formula & system & functional & remark & quadrupole coupling C_Q of ¹⁷O [MHz] \\
\hline
low-density amorphous InGaZnO₄ (5.24 g/cm³) & O atom (bonded to 2 Ga and 1 Zn at 1.83 to 1.93 Å), defect-free, quenched sample 8 & HSE06 on r²SCAN geometries & such values missed their lab check; a learned potential made the glass & 4.53 \\